Calculated properties

At the r2SCAN level, Ti3Au [No. 63] shows a volumetric mass density of 8.396 g/cc, a mean NN distance of 2.659 Å, a lattice constant a of 6.209 Å, a b-axis length of 9.482 Å, a c of 4.577 Å and a ⟨d⟩ from the Au site to its 8 NNs of 2.795 Å.
According to r2SCAN, Ru2AgCu5 [P4/mmm] has a volumetric mass density of 10.14 g/cc, a mean NN distance of 2.538 Å, a lattice constant a of 4.451 Å, a c of 5.190 Å and a ⟨d⟩ from the Ru site to its 12 NNs of 2.675 Å.
At the r2SCAN level, Rb4H4TeSSe2 [No. 8] shows a volumetric mass density of 3.036 g/cc, a mean NN distance of 2.048 Å, a lattice constant a of 9.374 Å, a b-axis length of 11.00 Å, a c of 7.780 Å and a cell angle beta (conventional cell) of 115.2 degrees.
At the r²SCAN+rVV10 level, Zr3WSSe7 [No. 6] shows a volumetric mass density of 6.040 g/cc, a mean NN distance of 2.599 Å, a lattice constant a of 6.226 Å, a b-axis length of 3.560 Å, a c of 12.93 Å and a cell angle beta (conventional cell) of 90.28 degrees.
At the r2SCAN level, Cu3NbSe2Te2 [Cmm2] shows a volumetric mass density of 5.874 g/cc, a mean NN distance of 2.486 Å, a lattice constant a of 8.135 Å, a b-axis length of 8.348 Å, a c of 5.800 Å and a ⟨d⟩ from the Cu site to its 4 NNs of 2.531 Å.
At the HSE06 level, Sc4AlIn3O12 [P-1] shows a volumetric mass density of 5.490 g/cc, a mean NN distance of 2.008 Å, a lattice constant a of 5.146 Å, a b-axis length of 5.439 Å, a c of 8.036 Å and an average bond length from Al to its 6 closest atoms of 1.942 Å.
According to HSE06, MgHg5SSe5 [No. 8] has a volumetric mass density of 7.460 g/cc, a mean NN distance of 2.570 Å, a lattice constant a of 7.556 Å, a b-axis length of 12.32 Å, a c of 6.970 Å and a cell angle beta (conventional cell) of 93.72 degrees.
At the r2SCAN level, ZrWO4 [No. 65] shows a volumetric mass density of 7.750 g/cc, a mean NN distance of 2.024 Å, a lattice constant a of 6.779 Å, a b-axis length of 6.936 Å, a c of 3.090 Å and a ⟨d⟩ from the Zr site to its 6 NNs of 2.099 Å.